Computed values

r²SCAN predicts that Mg3SrTe4 (space group P3m1, #156) has a mean atomic volume of 35.3 Å³ per atom.
r²SCANh gives orthorhombic magnesium silicon nitride (space group Pna21, #33) a mean atomic volume of 10.5 Å³ per atom.
r²SCAN+D4 gives Bi4As4O11S (space group P1, #1) a mean atomic volume of 16.2 Å³ per atom.
r²SCAN+rVV10 predicts that ordered In0.5Al0.5P (space group P-4m2, #115) has a mean atomic volume of 22.8 Å³ per atom.
r²SCAN+rVV10 predicts that TlPd5Te (space group P4/mmm, #123) has a mean atomic volume of 17.7 Å³ per atom.
r²SCAN gives Ta2TlKO6 (space group Fm-3m, #225) a mean atomic volume of 13.0 Å³ per atom.
r²SCAN gives Na3HTe (space group Pnma, #62) a mean atomic volume of 23.3 Å³ per atom.
r²SCAN+rVV10 predicts that hafnium carbodiimide (Hf(CN2)2) (space group Fddd, #70) has a mean atomic volume of 10.4 Å³ per atom.